{"formula": "BiCo2AsS2", "sg": "P21", "xc": "PET-OMat-S (machine-learned potential)", "energy of formation [eV per atom]": -0.27}